Relaxed structures from a DFT study of interstitial H near the interface of Al2O3 on Ge(001)

They can include metastable forms and reference structures, such as a clean host or a free molecule. Learned potentials proposed many of the starting structures, and made any amorphous part.

A periodic cell (Al52Ge96H5O90, net moment 1 μB), relaxed in r2SCAN:
243
Lattice="11.3521 0 0 0 11.3521 0 0.9681 0.4424 29.8057" pbc="T T T"
O 8.526 8.758 0.059
Ge 5.049 10.599 0.412
Ge 2.086 1.991 0.504
Ge 4.411 4.262 0.457
Ge 7.479 1.444 0.678
Ge 10.6 4.896 0.753
Ge 1.08 6.559 0.831
Ge 7.464 7.458 0.837
Ge 9.878 9.723 0.883
Ge 3.355 0.33 1.859
Ge 0.303 3.03 1.9
Ge 5.972 2.955 1.904
Ge 3.089 5.752 1.959
Ge 5.836 8.82 1.975
Ge 8.847 5.866 2.106
Ge 0.24 8.491 2.087
Ge 8.774 0.088 2.186
Ge 1.767 10.142 3.224
Ge 4.474 7.273 3.336
Ge 10.291 1.571 3.389
Ge 7.338 4.421 3.367
Ge 4.63 1.607 3.483
Ge 1.76 4.309 3.455
Ge 7.338 10.02 3.541
Ge 10.186 7.245 3.629
Ge 0.363 0.144 4.774
Ge 8.792 2.98 4.775
Ge 5.934 5.863 4.779
Ge 3.075 8.686 4.76
Ge 5.975 0.146 4.904
Ge 3.161 2.954 4.899
Ge 0.317 5.756 4.869
Ge 8.771 8.665 4.978
Ge 10.21 4.368 6.249
Ge 1.701 7.253 6.243
Ge 4.513 10.061 6.238
Ge 1.732 1.531 6.288
Ge 7.415 1.578 6.273
Ge 4.559 4.436 6.253
Ge 7.342 7.212 6.305
Ge 10.258 10.121 6.257
Ge 8.832 0.162 7.685
Ge 0.275 2.961 7.671
Ge 5.967 2.995 7.664
Ge 3.123 5.831 7.659
Ge 8.802 5.79 7.676
Ge 0.27 8.648 7.663
Ge 5.929 8.664 7.68
Ge 3.138 11.462 7.697
Ge 4.559 1.557 9.101
Ge 10.232 1.565 9.121
Ge 1.701 4.403 9.085
Ge 7.398 4.38 9.097
Ge 4.525 7.242 9.089
Ge 10.206 7.227 9.108
Ge 1.692 10.057 9.081
Ge 7.384 10.082 9.088
Ge 6 0.163 10.532
Ge 3.075 2.932 10.499
Ge 8.797 2.965 10.531
Ge 5.975 5.827 10.458
Ge 11.64 5.81 10.531
Ge 3.089 8.642 10.491
Ge 8.772 8.643 10.518
Ge 11.664 11.493 10.499
Ge 4.545 4.392 11.81
Ge 10.243 4.347 11.948
Ge 7.339 7.216 11.946
Ge 4.502 10.081 11.863
Ge 10.214 10.111 11.879
Ge 1.676 1.528 12.005
Ge 7.426 1.562 12.01
Ge 1.688 7.269 11.966
Ge 5.925 3.046 13.298
Ge 3.157 5.771 13.252
Ge 8.807 5.772 13.308
Ge 5.851 8.661 13.288
Ge 11.613 8.764 13.347
Ge 3.128 11.431 13.376
Ge 8.931 11.504 13.415
Ge 11.532 2.858 13.459
Ge 1.779 4.311 14.645
Ge 7.326 10.084 14.599
Ge 4.64 1.492 14.708
Ge 4.467 7.201 14.747
Ge 10.175 7.297 14.666
Ge 7.458 4.305 14.774
Ge 1.649 10.148 14.909
Ge 10.123 1.603 15.157
Ge 11.731 5.876 15.834
Ge 6.425 0.49 15.977
Ge 6.252 6.04 15.966
Ge 8.548 8.57 16.007
Ge 3.093 2.781 16.09
Ge 2.771 8.351 16.147
Ge 7.958 2.438 16.355
Ge 0.571 0.401 16.567
O 7.447 7.235 16.676
O 1.447 7.07 16.846
H 11.015 5.196 17.019
O 1.772 1.881 17.1
H 5.879 11.48 17.345
O 6.376 3.124 17.384
O 9.11 9.473 17.373
O 3.549 9.103 17.495
O 3.568 3.539 17.647
O 5.762 5.839 17.705
O 8.714 2.314 18.065
O 11.745 10.943 18.091
O 6.483 9.16 18.192
Al 5.255 4.21 18.373
Al 6.604 7.338 18.494
Al 1.858 3.117 18.559
Al 0.983 6.747 18.583
Al 4.787 9.176 18.671
O 1.675 5.082 18.842
Al 7.058 2.414 18.971
O 11.43 3.041 18.988
Al 8.336 9.37 18.962
O 5.768 1.306 19.267
O 1.283 8.268 19.302
O 10.753 6.202 19.373
O 8.126 7.571 19.385
Al 11.716 9.748 19.397
Al 9.875 2.212 19.522
O 5.073 7.676 19.561
O 6.642 3.964 19.728
O 4.383 4.76 19.821
O 10.068 9.147 19.837
O 4.47 10.383 19.931
Al 11.226 4.561 20.032
O 7.714 10.649 20.045
O 2.5 3.006 20.232
Al 6.032 11.293 20.212
O 8.117 1.88 20.349
Al 2.732 4.903 20.329
Al 9.757 7.431 20.292
O 10.275 0.69 20.555
O 9.792 3.728 20.687
O 1.369 10.691 20.705
Al 5.644 4.416 21.117
O 3.009 6.551 21.123
Al 3.105 10.477 21.078
Al 4.569 7.504 21.247
O 1.074 4.974 21.307
Al 8.563 11.664 21.338
Al 8.42 3.116 21.598
Al 11.63 0.44 21.651
O 5.67 6.116 21.692
O 8.797 6.979 21.798
O 11.223 7.412 21.824
Al 2.742 2.381 21.87
Al 1.418 6.63 21.851
O 3.466 0.647 22.019
O 3.507 8.989 22.012
O 6.279 11.498 21.999
O 4.602 3.284 22.062
O 6.227 8.492 22.136
O 0.986 1.89 22.328
O 7.293 4.228 22.336
Al 7.093 6.964 22.257
O 8.818 1.666 22.578
O 8.52 10.327 22.668
Al 4.928 0.608 23.058
Al 10.015 7.125 23.063
Al 6.783 9.875 23.094
O 11.281 10.898 23.162
O 2.598 3.261 23.488
O 1.866 6.591 23.59
Al 4.322 3.451 23.807
Al 3.868 9.123 23.755
O 7.416 6.456 23.937
H 2.808 6.898 23.886
O 5.129 10.376 23.871
Al 0.918 2.687 24.048
Al 9.768 10.265 23.977
Al 7.124 4.59 24.088
O 10.425 5.791 24.201
O 9.985 8.464 24.192
O 4.845 1.823 24.317
Al 8.868 1.84 24.289
O 4.154 7.489 24.319
O 10.301 2.905 24.418
O 5.31 4.795 24.505
O 7.378 2.779 24.568
O 2.587 10.026 24.638
Al 1.049 10.937 24.575
Al 12.12 5.898 24.752
O 7.128 9.11 24.823
O 9.024 11.572 24.996
O 1.333 1.25 25.069
O 0.902 4.233 25.172
Al 9.926 4.394 25.386
Al 4.898 6.34 25.434
Al 7.671 7.475 25.369
O 11.214 10.081 25.584
O 8.161 4.736 25.661
Al 10.715 8.285 25.948
Al 5.184 1.473 26.067
O 12.05 7.025 26.082
O 6.59 11.738 26.187
Al 7.311 3.255 26.33
Al 6.439 9.98 26.272
O 6.326 6.908 26.425
O 9.06 7.634 26.421
Al 3.239 10.164 26.381
O 3.731 0.588 26.466
O 2.761 3.117 26.667
O 3.754 5.895 26.691
Al 8.402 11.684 26.746
Al 2.14 1.456 26.811
O 5.665 2.992 26.802
O 8.531 2.161 26.889
O 4.878 9.575 26.876
Al 0.915 3.842 26.962
O 10.46 4.078 27.03
O 2.744 8.52 26.963
O 1.695 10.983 27.229
Al 2.137 6.856 27.288
O 7.935 9.956 27.31
O 11.931 2.179 27.496
Al 11.273 10.583 27.462
Al 3.455 4.377 27.618
O 9.988 11.75 27.585
O 10.732 8.908 27.657
Al 10.142 2.285 27.777
O 1.758 5.122 27.839
Al 9 8.673 27.978
Al 6.41 6.835 28.26
Al 3.872 8.611 28.437
O 6.244 5.196 28.826
O 8.005 7.46 28.893
H 5.583 10.527 28.871
O 2.619 1.388 28.951
O 2.557 7.333 28.98
O 5.259 7.805 29.027
Al 2.141 11.066 29.012
H 10.996 5.093 29.175
O 3.964 3.82 29.322
O 11.778 10.804 29.308
O 9.604 2.629 29.422
O 3.319 9.945 29.419
O 7.351 0.76 29.619

A periodic cell (Al52Ge96H5O90, charge -1), relaxed in r2SCAN:
243
Lattice="11.3521 0 0 0 11.3521 0 0.9681 0.4424 29.8057" pbc="T T T"
O 8.562 8.757 0.1
Ge 5.026 10.573 0.44
Ge 2.084 1.933 0.538
Ge 4.41 4.222 0.514
Ge 7.502 1.422 0.697
Ge 10.615 4.876 0.752
Ge 1.099 6.533 0.846
Ge 7.503 7.459 0.845
Ge 9.919 9.725 0.871
Ge 3.377 0.316 1.923
Ge 5.999 2.933 1.936
Ge 0.323 3.028 1.928
Ge 3.1 5.736 1.987
Ge 5.854 8.8 1.982
Ge 8.875 5.863 2.121
Ge 0.273 8.485 2.074
Ge 8.803 0.068 2.198
Ge 1.78 10.127 3.236
Ge 4.494 7.26 3.347
Ge 10.306 1.56 3.401
Ge 7.361 4.418 3.381
Ge 4.662 1.599 3.522
Ge 1.78 4.301 3.484
Ge 7.358 10.007 3.546
Ge 10.219 7.248 3.63
Ge 0.386 0.142 4.79
Ge 8.825 2.986 4.793
Ge 5.959 5.863 4.795
Ge 3.11 8.691 4.776
Ge 6.012 0.136 4.923
Ge 3.187 2.949 4.924
Ge 0.339 5.756 4.88
Ge 8.795 8.657 4.981
Ge 1.723 7.252 6.249
Ge 1.755 1.527 6.301
Ge 7.442 1.576 6.285
Ge 4.581 4.438 6.268
Ge 10.239 4.373 6.264
Ge 7.37 7.212 6.314
Ge 4.544 10.062 6.254
Ge 10.273 10.118 6.263
Ge 8.863 0.17 7.703
Ge 0.303 2.966 7.679
Ge 6 3.004 7.677
Ge 3.154 5.846 7.677
Ge 8.83 5.795 7.686
Ge 0.298 8.657 7.675
Ge 5.96 8.665 7.689
Ge 3.166 11.465 7.704
Ge 4.584 1.562 9.105
Ge 10.261 1.579 9.132
Ge 1.723 4.409 9.092
Ge 7.429 4.39 9.105
Ge 10.23 7.234 9.115
Ge 4.561 7.252 9.104
Ge 1.725 10.062 9.086
Ge 7.405 10.087 9.096
Ge 6.027 0.177 10.543
Ge 3.113 2.951 10.511
Ge 8.825 2.981 10.539
Ge 6.012 5.836 10.472
Ge 11.671 5.827 10.541
Ge 3.125 8.654 10.496
Ge 8.801 8.658 10.53
Ge 0.345 11.503 10.495
Ge 4.579 4.407 11.823
Ge 4.529 10.092 11.872
Ge 10.248 10.127 11.873
Ge 1.707 1.532 11.999
Ge 7.453 1.581 12.013
Ge 10.264 4.371 11.951
Ge 7.371 7.227 11.963
Ge 1.729 7.283 11.966
Ge 5.947 3.053 13.31
Ge 3.204 5.798 13.262
Ge 8.848 5.801 13.342
Ge 5.887 8.684 13.305
Ge 11.65 8.78 13.327
Ge 11.57 2.883 13.438
Ge 3.154 11.44 13.393
Ge 8.971 11.534 13.4
Ge 1.814 4.327 14.623
Ge 7.386 10.108 14.588
Ge 4.663 1.498 14.725
Ge 10.236 7.34 14.679
Ge 7.436 4.36 14.779
Ge 4.491 7.236 14.772
Ge 1.638 10.166 14.909
Ge 10.128 1.665 15.123
Ge 11.786 5.893 15.83
Ge 6.47 0.499 15.97
Ge 6.294 6.116 16.016
Ge 8.589 8.599 16.015
Ge 3.113 2.805 16.082
Ge 2.766 8.374 16.154
Ge 7.916 2.505 16.354
Ge 0.543 0.469 16.531
O 7.572 7.221 16.587
O 1.536 7.037 16.831
H 11.03 5.199 16.974
O 1.76 1.925 17.056
O 6.367 3.175 17.336
O 3.575 9.183 17.434
O 9.069 9.517 17.392
H 5.984 11.525 17.372
O 3.579 3.571 17.613
O 5.801 5.899 17.748
O 8.686 2.334 18.033
O 11.617 11.059 18.047
O 6.439 9.088 18.21
Al 5.238 4.244 18.37
Al 1.801 3.135 18.546
Al 1.003 6.78 18.613
Al 6.488 7.334 18.746
Al 4.737 9.212 18.697
O 1.633 5.06 18.778
Al 7.039 2.429 18.95
O 11.376 3.039 18.961
Al 8.298 9.354 18.992
O 1.208 8.4 19.088
O 5.768 1.295 19.151
O 10.755 6.223 19.343
O 8.101 7.564 19.434
Al 11.633 9.834 19.351
Al 9.834 2.21 19.527
O 4.937 7.737 19.628
O 6.589 3.96 19.695
O 4.336 4.782 19.784
O 10.022 9.169 19.84
O 4.42 10.489 19.865
Al 11.177 4.569 20.013
O 7.664 10.664 20.028
O 2.473 2.994 20.186
Al 5.991 11.339 20.202
O 8.073 1.901 20.332
Al 2.676 4.9 20.287
Al 9.778 7.44 20.343
O 10.21 0.697 20.546
O 1.306 10.787 20.619
O 9.733 3.745 20.654
O 2.82 6.589 20.916
Al 3.045 10.578 21.022
Al 5.615 4.453 21.096
O 1.03 4.908 21.283
Al 4.391 7.468 21.33
Al 8.477 0.322 21.357
O 5.776 6.161 21.48
Al 11.576 0.467 21.637
Al 8.379 3.13 21.595
O 11.18 7.381 21.731
O 8.801 6.942 21.831
Al 2.69 2.427 21.863
Al 1.374 6.562 21.919
O 3.392 9.127 21.908
O 3.434 0.725 21.98
O 4.504 3.412 22.046
O 6.265 11.608 21.96
O 6.346 8.564 22.124
O 0.926 1.924 22.307
O 7.228 4.194 22.35
Al 7.086 7.007 22.252
O 8.802 1.691 22.564
O 8.493 10.374 22.703
H 4.206 7.265 22.92
Al 4.881 0.578 23.041
Al 10.051 7.098 23.066
O 11.27 10.884 23.133
Al 6.775 9.871 23.169
O 2.553 3.243 23.511
O 1.756 6.623 23.575
Al 3.878 8.875 23.641
Al 4.277 3.495 23.804
O 5.099 10.347 23.81
Al 0.877 2.675 24.044
O 7.359 6.453 23.951
Al 9.771 10.259 23.978
Al 7.09 4.599 24.104
O 10.008 8.456 24.178
O 4.836 1.85 24.269
Al 8.851 1.836 24.275
O 10.397 5.786 24.251
O 10.284 2.887 24.436
O 5.275 4.828 24.538
Al 1.081 10.861 24.516
O 7.363 2.759 24.59
O 2.585 9.932 24.584
Al 12.15 5.902 24.739
O 7.152 9.12 24.89
O 1.313 1.197 25.017
O 4.433 7.905 24.97
O 9.032 11.579 25.005
O 0.866 4.216 25.2
Al 9.941 4.392 25.405
Al 7.656 7.457 25.39
Al 4.922 6.387 25.55
O 11.226 10.063 25.571
O 8.16 4.709 25.675
Al 10.747 8.253 25.941
Al 5.171 1.453 26.009
O 12.057 6.973 26.148
O 6.572 11.706 26.175
Al 7.299 3.234 26.34
Al 6.404 9.946 26.325
Al 3.303 10.028 26.272
O 3.728 0.522 26.364
O 9.075 7.633 26.416
O 6.415 6.84 26.543
Al 2.133 1.383 26.694
O 2.771 3.05 26.662
Al 8.387 11.666 26.736
O 5.641 2.963 26.81
O 3.804 5.842 26.805
O 8.488 2.135 26.96
Al 0.921 3.797 26.967
O 10.454 4.023 27.064
O 2.738 8.511 27.067
O 4.89 9.639 27.116
O 1.716 10.951 27.22
Al 2.177 6.811 27.308
O 7.916 9.955 27.362
Al 11.287 10.577 27.421
O 11.947 2.119 27.475
Al 3.475 4.293 27.629
O 9.982 11.725 27.578
O 10.734 8.91 27.659
Al 10.146 2.247 27.769
O 1.781 5.045 27.88
Al 9.005 8.662 27.944
Al 6.429 6.816 28.337
Al 3.907 8.628 28.491
O 6.296 5.179 28.941
O 8.045 7.456 28.927
H 5.527 10.556 28.889
O 2.658 1.33 29.011
O 2.604 7.262 29.021
Al 2.168 11.01 28.976
O 5.277 7.782 29.13
H 10.998 5.049 29.186
O 11.793 10.807 29.302
O 3.98 3.749 29.391
O 9.647 2.576 29.451
O 3.28 9.887 29.563
O 7.331 0.747 29.698

A periodic cell (Al52Ge96H5O90, charge -1), relaxed in r2SCAN:
243
Lattice="11.3521 0 0 0 11.3521 0 0.9681 0.4424 29.8057" pbc="T T T"
O 8.571 8.763 0.106
Ge 2.126 2.004 0.521
Ge 4.452 4.252 0.45
Ge 5.062 10.614 0.485
Ge 7.535 1.454 0.713
Ge 10.633 4.885 0.722
Ge 1.114 6.546 0.79
Ge 7.488 7.451 0.816
Ge 9.936 9.735 0.884
Ge 3.389 0.357 1.927
Ge 0.343 3.047 1.912
Ge 6.015 2.959 1.922
Ge 3.123 5.749 1.936
Ge 5.878 8.808 1.991
Ge 8.884 5.862 2.089
Ge 0.297 8.48 2.059
Ge 8.819 0.071 2.205
Ge 1.798 10.129 3.227
Ge 4.507 7.256 3.333
Ge 10.336 1.559 3.39
Ge 7.385 4.42 3.374
Ge 4.687 1.618 3.521
Ge 1.807 4.316 3.457
Ge 10.233 7.239 3.608
Ge 7.382 10.004 3.552
Ge 0.404 0.133 4.786
Ge 8.846 2.974 4.782
Ge 5.973 5.855 4.787
Ge 3.124 8.682 4.767
Ge 6.026 0.13 4.917
Ge 3.199 2.956 4.915
Ge 0.355 5.748 4.863
Ge 8.814 8.639 4.977
Ge 1.738 7.236 6.24
Ge 4.564 10.044 6.246
Ge 1.778 1.513 6.294
Ge 7.467 1.557 6.277
Ge 4.6 4.426 6.268
Ge 10.265 4.351 6.255
Ge 7.386 7.192 6.312
Ge 10.293 10.098 6.258
Ge 8.877 0.139 7.701
Ge 0.32 2.936 7.681
Ge 6.016 2.973 7.669
Ge 3.164 5.823 7.676
Ge 8.841 5.756 7.676
Ge 0.311 8.629 7.669
Ge 5.971 8.639 7.689
Ge 3.185 11.44 7.698
Ge 4.612 1.523 9.104
Ge 10.278 1.54 9.134
Ge 7.443 4.347 9.103
Ge 1.749 4.37 9.098
Ge 4.572 7.219 9.109
Ge 10.244 7.188 9.102
Ge 1.745 10.027 9.076
Ge 7.421 10.05 9.098
Ge 3.15 2.909 10.517
Ge 8.825 2.923 10.543
Ge 6.016 5.783 10.469
Ge 11.674 5.775 10.539
Ge 3.128 8.616 10.501
Ge 8.805 8.59 10.518
Ge 0.367 11.455 10.493
Ge 6.042 11.481 10.554
Ge 10.267 10.049 11.842
Ge 4.62 4.342 11.856
Ge 10.251 4.324 11.949
Ge 4.534 10.045 11.881
Ge 1.75 1.476 11.994
Ge 7.458 1.53 12.041
Ge 1.729 7.229 11.964
Ge 7.376 7.159 11.964
Ge 3.2 5.73 13.247
Ge 5.893 8.618 13.296
Ge 11.629 8.701 13.33
Ge 11.605 2.838 13.399
Ge 5.966 2.979 13.392
Ge 8.805 5.699 13.366
Ge 3.214 11.423 13.422
Ge 8.948 11.393 13.367
Ge 1.825 4.258 14.626
Ge 7.308 10.084 14.613
Ge 10.192 7.254 14.676
Ge 4.768 1.378 14.849
Ge 4.528 7.124 14.754
Ge 7.519 4.185 14.896
Ge 1.699 10.063 14.862
Ge 10.301 1.413 15.005
Ge 11.76 5.816 15.811
Ge 6.313 5.972 16.009
Ge 8.535 8.542 15.993
Ge 3.104 2.708 16.087
Ge 2.774 8.262 16.122
Ge 8.262 2.154 16.153
Ge 6.475 0.308 16.307
Ge 0.651 0.305 16.537
O 7.475 7.2 16.668
O 1.464 7.009 16.817
H 11.032 5.107 16.965
O 1.744 1.809 17.059
O 9.046 9.491 17.349
O 6.107 3.154 17.367
O 3.438 9.115 17.463
O 3.44 3.525 17.638
O 5.707 5.882 17.714
O 8.708 2.372 17.932
O 6.33 9.13 18.122
O 11.661 10.918 18.058
H 5.064 1.242 18.416
Al 5.136 4.266 18.368
Al 1.772 3.137 18.545
Al 6.52 7.362 18.545
Al 0.939 6.717 18.585
Al 4.659 9.12 18.662
Al 7.047 2.532 18.771
O 1.626 5.062 18.808
O 11.351 3.02 18.94
Al 8.382 9.325 18.98
O 5.745 1.247 19.094
O 1.231 8.271 19.215
O 10.688 6.162 19.291
O 8.069 7.578 19.359
Al 11.652 9.72 19.389
Al 9.811 2.15 19.482
O 4.972 7.659 19.58
O 6.555 3.94 19.715
O 4.276 4.745 19.816
O 10.023 9.087 19.828
O 4.369 10.419 19.854
Al 11.109 4.535 20.012
O 7.631 10.577 20.001
Al 5.973 11.194 20.142
O 8.01 1.831 20.171
O 2.411 2.97 20.196
Al 9.708 7.322 20.337
Al 2.622 4.907 20.354
O 10.16 0.65 20.516
O 9.666 3.672 20.604
O 1.292 10.679 20.679
Al 5.535 4.363 21.121
O 2.873 6.549 21.104
Al 3.03 10.461 21.085
O 0.954 4.952 21.268
Al 4.496 7.447 21.289
Al 8.295 11.642 21.374
Al 8.257 3.058 21.453
Al 11.522 0.435 21.605
O 6.274 0.482 21.742
O 5.598 6.047 21.685
O 8.701 6.607 21.678
Al 2.647 2.355 21.843
O 11.006 7.366 21.767
Al 1.266 6.618 21.928
O 3.423 0.63 21.988
O 4.407 3.271 22.019
O 3.455 8.98 21.978
O 6.14 8.398 22.084
O 0.883 1.882 22.274
O 7.043 3.943 22.3
Al 7.056 6.859 22.337
O 8.715 1.666 22.498
O 8.384 10.315 22.746
Al 4.986 0.614 22.938
Al 9.748 7.188 23.114
O 11.235 10.938 23.151
Al 6.848 9.455 23.344
O 2.458 3.224 23.467
O 1.696 6.675 23.572
H 6.959 5.903 23.749
O 8.012 7.695 23.707
Al 3.893 9.101 23.708
O 5.208 10.361 23.661
Al 4.155 3.415 23.78
Al 0.8 2.699 24.009
Al 6.943 4.328 24.039
Al 9.76 10.27 23.963
O 4.817 1.813 24.24
Al 8.823 1.801 24.214
O 10.289 8.561 24.188
O 10.274 5.849 24.266
O 10.226 2.887 24.381
O 4.506 7.636 24.371
O 5.166 4.677 24.521
Al 1.062 10.942 24.518
O 2.632 10.058 24.614
O 7.311 2.622 24.651
Al 12.028 5.984 24.698
O 1.283 1.262 25.033
O 9.022 11.584 25.022
O 12.134 4.274 25.135
O 6.966 9.278 25.168
Al 9.887 4.414 25.343
Al 4.925 6.312 25.38
Al 7.689 7.674 25.436
O 8.084 4.679 25.557
O 11.308 10.175 25.657
Al 5.163 1.539 26.002
Al 10.816 8.364 25.952
O 12.038 7.008 26.151
O 6.568 0.493 26.337
O 3.723 0.623 26.384
Al 7.284 3.257 26.378
O 6.418 6.823 26.389
O 9.104 7.804 26.434
Al 3.232 10.183 26.365
O 2.779 3.123 26.546
Al 6.395 10.126 26.582
Al 2.129 1.478 26.701
O 3.828 5.902 26.703
Al 8.423 0.409 26.784
O 5.589 3.074 26.806
Al 0.914 3.887 26.903
O 2.782 8.523 26.943
O 8.485 2.216 27.05
O 10.429 4.078 27.016
O 4.822 9.721 27.128
Al 2.188 6.834 27.235
O 1.756 11.022 27.273
O 11.979 2.229 27.498
Al 3.544 4.324 27.525
O 7.95 10.086 27.507
Al 11.319 10.66 27.458
O 10.032 0.475 27.585
O 10.79 8.989 27.703
Al 10.169 2.343 27.795
O 1.832 5.086 27.818
Al 9.057 8.759 28
Al 6.447 6.819 28.221
Al 3.884 8.64 28.443
O 6.338 5.194 28.865
O 8.042 7.496 28.878
O 2.699 1.39 29.002
O 2.574 7.328 28.953
O 5.28 7.779 28.992
H 5.52 10.582 28.959
Al 2.187 11.081 29.033
H 11.034 5.059 29.148
O 4.014 3.795 29.334
O 11.809 10.893 29.345
O 9.692 2.634 29.492
O 3.274 9.897 29.534
O 7.353 0.784 29.713
